Calculated properties

formula, space group, system, functional, remark, result
Au (gold), "Fm3̄m, no. 225", brittle cleavage parallel to the (100) crystallographic plane, r²SCAN, this method missed its lab check; leaves out plastic flow and lattice trapping, Griffith mode-I fracture toughness (lowest over the crack front's directions) 0.342 MPa m^0.5; Griffith mode-I fracture toughness (highest over the crack front's directions) 0.363 MPa m^0.5
Cu (copper), "Fm3̄m, no. 225", brittle cleavage parallel to the (311) crystallographic plane, r²SCAN, this method missed its lab check; leaves out plastic flow and lattice trapping, Griffith mode-I fracture toughness (lowest over the crack front's directions) 0.78 MPa m^0.5; Griffith mode-I fracture toughness (highest over the crack front's directions) 0.82 MPa m^0.5
TiSi2, Fddd, "cleavage on the (111) plane, C54 structure, axes b < a < c", r²SCAN, this method missed its lab check; leaves out plastic flow and lattice trapping, Griffith mode-I fracture toughness (lowest over the crack front's directions) 0.98 MPa m^0.5; Griffith mode-I fracture toughness (highest over the crack front's directions) 0.99 MPa m^0.5
TiC (titanium carbide), "Fm3̄m, no. 225", brittle cleavage parallel to the (110) crystallographic plane, r²SCAN, this method missed its lab check; leaves out plastic flow and lattice trapping, Griffith mode-I fracture toughness (lowest over the crack front's directions) 1.65 MPa m^0.5; Griffith mode-I fracture toughness (highest over the crack front's directions) 1.67 MPa m^0.5
Al, Fm-3m, cleavage on the (210) plane, r²SCAN, this method missed its lab check; leaves out plastic flow and lattice trapping, Griffith mode-I fracture toughness (lowest over the crack front's directions) 0.54 MPa m^0.5; Griffith mode-I fracture toughness (highest over the crack front's directions) 0.55 MPa m^0.5
Si (silicon), "Fd3̄m, no. 227", brittle cleavage parallel to the (211) crystallographic plane, r²SCAN, "this method missed its lab check; may depend on the slab's thickness; the slab may have begun to change phase, so it may depend on the thickness; leaves out plastic flow and lattice trapping", Griffith mode-I fracture toughness (lowest over the crack front's directions) 0.73 MPa m^0.5; Griffith mode-I fracture toughness (highest over the crack front's directions) 0.75 MPa m^0.5
GaAs (gallium arsenide), "F4̄3m, no. 216", brittle cleavage parallel to the (110) crystallographic plane, r²SCAN, this method missed its lab check; leaves out plastic flow and lattice trapping, Griffith mode-I fracture toughness (lowest over the crack front's directions) 0.405 MPa m^0.5; Griffith mode-I fracture toughness (highest over the crack front's directions) 0.434 MPa m^0.5
Fe (iron), "Im3̄m, no. 229", brittle cleavage parallel to the (100) crystallographic plane, PBEsol, this method missed its lab check; leaves out plastic flow and lattice trapping, Griffith mode-I fracture toughness (lowest over the crack front's directions) 1.33 MPa m^0.5; Griffith mode-I fracture toughness (highest over the crack front's directions) 1.36 MPa m^0.5
HfO2, P21/c, "cleavage on the (100) plane, baddeleyite structure, axes a < b < c, β = 100°", r²SCAN, this method missed its lab check; leaves out plastic flow and lattice trapping, Griffith mode-I fracture toughness (lowest over the crack front's directions) 1.07 MPa m^0.5; Griffith mode-I fracture toughness (highest over the crack front's directions) 1.15 MPa m^0.5
MgF₂ (magnesium fluoride), "P4₂/mnm, no. 136", "brittle cleavage parallel to the (001) crystallographic plane, rutile-type", r²SCAN, this method missed its lab check; leaves out plastic flow and lattice trapping, Griffith mode-I fracture toughness (lowest over the crack front's directions) 0.63 MPa m^0.5; Griffith mode-I fracture toughness (highest over the crack front's directions) 0.65 MPa m^0.5
Mo, Im-3m, cleavage on the (211) plane, r²SCAN, this method missed its lab check; leaves out plastic flow and lattice trapping, Griffith mode-I fracture toughness (lowest over the crack front's directions) 1.46 MPa m^0.5; Griffith mode-I fracture toughness (highest over the crack front's directions) 1.49 MPa m^0.5
Pt (platinum), "Fm3̄m, no. 225", brittle cleavage parallel to the (111) crystallographic plane, r²SCAN, "this method missed its lab check; a lower, probably false magnetic state was set aside; leaves out plastic flow and lattice trapping", Griffith mode-I fracture toughness (lowest over the crack front's directions) 0.74 MPa m^0.5; Griffith mode-I fracture toughness (highest over the crack front's directions) 0.75 MPa m^0.5
Be (beryllium), "P6₃/mmc, no. 194", brittle cleavage parallel to the (011̄2) crystallographic plane, r²SCAN, this method missed its lab check; leaves out plastic flow and lattice trapping, Griffith mode-I fracture toughness (lowest over the crack front's directions) 1.24 MPa m^0.5; Griffith mode-I fracture toughness (highest over the crack front's directions) 1.26 MPa m^0.5
NaCl (sodium chloride), "Fm3̄m, no. 225", brittle cleavage parallel to the (210) crystallographic plane, r²SCAN, this method missed its lab check; leaves out plastic flow and lattice trapping, Griffith mode-I fracture toughness (lowest over the crack front's directions) 0.172 MPa m^0.5; Griffith mode-I fracture toughness (highest over the crack front's directions) 0.178 MPa m^0.5
TaAl₃ (tantalum trialuminide), "I4/mmm, no. 139", "brittle cleavage parallel to the (110) crystallographic plane, D0_22 structure", r²SCAN, this method missed its lab check; leaves out plastic flow and lattice trapping, Griffith mode-I fracture toughness (lowest over the crack front's directions) 0.98 MPa m^0.5; Griffith mode-I fracture toughness (highest over the crack front's directions) 1.03 MPa m^0.5
NbC, Fm-3m, cleavage on the (111) plane, r²SCAN, this method missed its lab check; leaves out plastic flow and lattice trapping, Griffith mode-I fracture toughness 1.79 MPa m^0.5